Calculated properties

Calculations on NiPtSn$_8$ intermetallic (#21) with LAK (remark: doubtful: it includes the strain energy of another functional's geometry) yield a formation enthalpy of 0.05 eV/atom.

With SevenNet-l3i5 (machine-learned potential), we obtain for TaMoNiGa$_5$ intermetallic (#25) a formation enthalpy of -0.20 eV/atom.

Calculations on Cs2SrSnGeTe4 (Cm) with SevenNet-0 (machine-learned potential) yield a formation enthalpy of -0.89 eV/atom.

Calculations on TaTi$_2$Cr$_4$Mo intermetallic (#47) with PBEsol yield a formation enthalpy of 0.10 eV/atom.

With MACE-MPA-0 (machine-learned potential), we obtain for In$_3$GaAs$_3$Sb (#38) a formation enthalpy of -0.22 eV/atom.

Calculations on Zn$_3$Hg$_5$Se$_4$Te$_4$ (#8) (P1 configuration, 50% heteroatomic pairs) with PET-MAD-S 1.6 (machine-learned potential) yield a formation enthalpy of -0.38 eV/atom.

Calculations on Au$_3$InBi intermetallic (#156) with OFR2 yield a formation enthalpy of -0.06 eV/atom.

With r2SCAN, we obtain for Sc2Au4Cd3 (P-3m1) a formation enthalpy of -0.54 eV/atom.

Calculations on C$_5$H$_{10}$N$_{10}$S$_2$ (#2) with LDA (remark: doubtful: it includes the strain energy of another functional's geometry) yield a formation enthalpy of 0.03 eV/atom.

With rMS-RPBEl, we obtain for TiTa2Mo (Pm-3m) (remark: doubtful: it includes the strain energy of another functional's geometry) a formation enthalpy of -0.04 eV/atom.

Calculations on Ca2Si3O8 (C2/m) with WC (remark: doubtful: it includes the strain energy of another functional's geometry) yield a formation enthalpy of -3.06 eV/atom.

With MS-B86bl, we obtain for the calcium tantalum titanium oxide Ca$_3$TaTi$_2$O$_9$ (#164) (remark: doubtful: it includes the strain energy of another functional's geometry) a formation enthalpy of -2.93 eV/atom.